Calculated properties

Q: What does DFT-PBEsol give for GaAs?
A: The bulk modulus is 70 GPa.
As measured, GaAs (F-43m) has a bulk modulus of 75 GPa (cubic).

Q: What does rev-vdW-DF2 give for Zr2SeTe3 in P3m1?
A: The density of states within about 0.4 eV of the Fermi level is 0.421 states/eV per atom.